Calculations on an La atom occupying an Mo site in amorphous Mo₂C (mean over sites) with PBEsol on r²SCAN geometries (remark: not checked against measurements; a learned potential made the glass; only 1 site gave a value; sites were chosen for an easy hop of the host's atom) yield a binding energy to a neighboring Mo vacancy (positive = attractive) of 1.20 eV, a vacancy exchange barrier with a neighboring Mo vacancy of 0.25 eV and a difference in vacancy-mediated diffusion activation energy from Mo self-diffusion, taken as barrier difference less vacancy binding energy of -1.66 eV.